Computed values

1. ordered Mg0.5Zn0.5SnO3 (No. 8): GGA-PBEsol average distance from the Sn site to its 4 nearest neighbors 2.047 Å
2. ordered CsGeCl1.5I1.5 (No. 115): GGA-PBEsol ΔEf -1.3 eV per atom
3. zircon-type ScPO4 (I41/amd), +1% biaxial strain in the (001) plane: LAK theoretical direct band gap 5.362 eV
4. Se8 Ta3 V1 (No. 156): PBE+D3(BJ) average volume per atom 20 A^3/atom
5. Pb2STe (C2/m): PET-OMat-S (machine-learned potential) average volume per atom 31 A^3/atom
6. hexagonal cadmium monosulfide, uniaxial strain ε = +1% along [11-20]: GGA-PBEsol ⟨ε⊥⟩ -0.369 %
7. Si4 Ta3 Zr1 (No. 6): GGA-PBEsol ΔEf -0.6 eV per atom
8. Al8 Co1 Cu1 Rh2 (No. 65), fixed TiRh2CuAl8 cell: GGA-PBE density of states within about 0.4 eV of the Fermi energy 0.422 states/eV per atom
9. Au2 Cu1 Fe1 (No. 12), at p = 3 GPa: GGA-PBEsol net magnetic moment μ 0.7 μB/atom
10. Al1 La2 O6 Ru1 (No. 87), (001)-plane biaxial strain: +1.5%, cell clamped out of plane: MACE-MPA-0 (machine-learned potential) energy difference ΔE with respect to the unstrained lattice 6.119 meV/atom, average in-plane normal stress (+ tensile, − compressive) 5.259 GPa
11. ordered ScGa0.5Al0.5O3 (No. 8), at p = 7.5 GPa: GGA-PBE average volume per atom 11 A^3/atom
12. Ba2 Mn1 O6 Sn1 (No. 164): GGA-PBE (remark: doubtful) me* 1.72 m_0